DFT results

formula & symmetry & system & functional & formation energy from the elements [eV atom⁻¹] & measured \\
\hline
NaO48Rh8Sr7Te8 & C2, no. 5 & - & r2SCAN meta-GGA & -1.55 & - \\
F48GeK8Li8Pb7 & P312, no. 149 & - & PBE0 & -2.55 & - \\
Cu2SeTe2 & P-1, no. 2 & - & r2SCAN meta-GGA & -0.01 & - \\
AsCuPdSe2 & Cmc21, no. 36 & - & r2SCAN meta-GGA & -0.32 & - \\
Nb5Ge3B & P63/mcm & - & r2SCAN meta-GGA & -0.63 & - \\
FeVSbO6 & P42nm & - & r2SCAN+U+rVV10 & -1.97 & - \\
MoTc2Ti & Fm-3m, no. 225 & - & r2SCAN+rVV10 & -0.40 & - \\
Ag3LiPd2 & P4/mmm, no. 123 & - & r2SCAN meta-GGA & -0.15 & - \\
MgAgAs-type hafnium nickel tin & - & - & r2SCAN meta-GGA & -0.69 & - \\
NbPSc & Pnma, no. 62 & - & r2SCAN meta-GGA & -1.16 & - \\
F36Mo3O4Sb4V & P1, no. 1 & - & r2SCAN+rVV10 & -2.52 & - \\
Mg2Rh & I4/mmm, no. 139 & - & r2SCAN meta-GGA & -0.43 & - \\
MgPd7Si2 & I4/mmm, no. 139 & - & r2SCAN meta-GGA & -0.64 & - \\
In31OsP32 & P-43m, no. 215 & - & r2SCANh & -0.36 & - \\
CaTi2N3 & Immm & - & revTPSS & -1.55 & - \\
Nb2Ta4W3 & P-3m1, no. 164 & - & r2SCAN meta-GGA & -0.06 & - \\
C8CaF8N8S8Sn7 & Cm, no. 8 & - & r2SCAN+rVV10 & -0.77 & - \\
MnO5V2 & Cmcm, no. 63 & - & HSE06 hybrid DFT & -2.46 & - \\
WC-type molybdenum mononitride & - & - & r2SCAN meta-GGA & -0.41 & MoN (phase not stated): formation enthalpy = -17 kcal/mol \\
Ba4Sr2B36N & P4mm & no spin & r2SCAN meta-GGA & -0.48 & - \\
Al4MgNb2 & I4/mmm, no. 139 & - & r2SCAN meta-GGA & -0.17 & - \\
Pt5ZnAl2 & Cmmm & - & r2SCAN meta-GGA & -0.83 & - \\
CuSn2 & Fm-3m, no. 225 & - & r2SCAN meta-GGA & 0.09 & - \\
CdBeTe2 & Pna21 & - & HSE06 hybrid DFT & -0.52 & - \\
CuEu2H6 & I4/mmm, no. 139 & - & r2SCAN meta-GGA & -0.50 & - \\
H2IPr & R-3m, no. 166 & - & r2SCAN+rVV10 & -1.07 & - \\
InNi6Si & P4/mmm, no. 123 & - & r2SCAN meta-GGA & -0.23 & - \\
double perovskite barium calcium tungstate & Fm-3m, no. 225 & - & r2SCAN meta-GGA & -3.08 & - \\
Pt8Te & I4/mmm, no. 139 & - & r2SCAN meta-GGA & 0.03 & - \\
tantalum monoxide & Pm-3m, no. 221 & spin-paired calculation & r2SCAN meta-GGA & -2.16 & - \\
gamma-brass (Cu5Zn8) & - & - & r2SCAN meta-GGA & -0.13 & formation enthalpy = -158 kJ/mol (298 K) \\
Mn3Ni7 & C2/m & - & r2SCAN meta-GGA & -0.18 & - \\